Computed values

## SiH2(NHtBu)2 adsorbed on bare Ir(111), adsorbed without dissociation, 0.63/nm²
r2SCAN+rVV10 results
remark: at best metastable, as a reacted form is lower in r2SCAN+rVV10
min. d(H–Ir), adsorbate H to surface Ir: 2.17 Å
maximum change in C–H bond length upon adsorption: 0.024 Å